Computed values

| compound | system | theory | remark | result |
|---|---|---|---|---|
| amorphous oxide with a metal composition of In:Ga:Zn = 2:1:2 | Zn atom (bonded to 4 O; 3.10 Å from the defect) at interstitial H (charge -1; as H on metal; nearest metals Ga at 1.7 Å, In at 1.8 Å, Zn at 3.0 Å, In at 3.0 Å and Zn at 3.1 Å) | HSE06 on r2SCAN geometries | such values missed their lab check; a learned potential made the glass; usually not the lowest form at this charge; includes a lasting rearrangement of the glass | ⁶⁷Zn quadrupolar coupling constant C_Q 21.4 MHz |
| elementary step H2O* + F* ⟶ HF* + OH* on F-precovered Ir(211) at 12.8 F per nm² | slab cell with a surface area of 1.09 nm² | rev-vdW-DF2 | the layer rearranges into a higher form than its reference, and a lower one may exist | oxygen-hydrogen distance in the activated complex (bond being broken) 1.96 angstrom; forming H-F bond distance at the TS 0.97 angstrom; imaginary frequency of the transition state (magnitude, rigid slab) 508 cm-1; q_Bader(ads) at the TS -0.21 e; zero-point energy contribution to the forward activation barrier -0.08 eV |
| hydroxylated monoclinic HfO2(001), with 7.6 bridging OH per nm² | surface Hf atom (bonded to 6 O, and to Cl of the adsorbate; 1.1 Å below the adsorbate-free surface's top heavy atom) beside reacted HCl (split into Cl (on Hf) and H (on O)), coverage 0.95 per nm² | PBEsol ΔSCF on r2SCAN+rVV10 geometries | its lab check passed, but had no case like this; its calibration, in a metal, may not carry over; other products may be lower; less sure for a transition metal in a compound | Hf 4f7/2 BE (vs. E_vac of the adsorbate-free surface, one-point calibration to experiment) 21.42 eV |
| the aqueous cleavage of the Si-N bond of Si(OH)3-NHSiH3 (a cluster model of silicon nitride) by HF2⁻ | 2 further explicit waters, etchant at 1 mol/L, associative path | ωB97M-V/SMD//B3LYP-D4 | this method missed its lab check; ωB97M-V's Si-N barriers are far below those from measured etch rates | ΔG‡ at 25 °C (maximum rise in G from the reactants or any prior minimum) 54.4 kJ mol⁻¹; base-10 logarithm of the per-bond Eyring rate in s⁻¹ at 25 °C and an etchant concentration of 1 mol L⁻¹ 3.3; log k2 (Eyring, per bond, k2 in M⁻¹ s⁻¹, 25 °C, infinite dilution) 3.3 |